[r2SCAN] LiNbO3 (P4mm): softest optical mode frequency at q = 0 (negative if unstable) = 181.9 1/cm, mean high-frequency relative permittivity = 4.260, mean long-wavelength refractive index = 2.064, ne − no = -0.158; vs experiment: LiNbO3 (R3c): electronic permittivity 4.5 (single crystal, at 1060 nm, square of refractive index at 1.06 um), refractive index 2.286 (single crystal, n0), size of the birefringence 0.09 (single crystal, at 589 nm)
[r2SCAN+D3(BJ)] monoclinic Hf2S3Se (No. 6): softest optical mode frequency at q = 0 (negative if unstable) = 59.35 1/cm
[PBEsol] orthorhombic CsRbAgSb (No. 40), -1.5% biaxial strain parallel to (001): softest optical mode frequency at q = 0 (negative if unstable) = 36.59 1/cm
[Stillinger-Weber (force field)] tetragonal Cd4SSe2Te (No. 121): softest optical mode frequency at q = 0 (negative if unstable) = 93.04 1/cm